- Co(tmeda)Cl adsorbed on Al/Co-terminated CoAl(110), tmeda: tetramethylethylenediamine: rev-vdW-DF2 (remark: some starts fell apart, so it may be short-lived) nearest-neighbour Co_ads–Al_surf distance 2.41 Å, shortest adsorbate-surface Co-Co bond length 2.47 Å, nearest-neighbour Cl_ads–Co_surf distance 2.30 Å, longest Co–N bond in the adsorbed species 2.20 Å, longest C–N bond in the adsorbed species 1.49 Å, C-C bond length of the adsorbed species 1.51 Å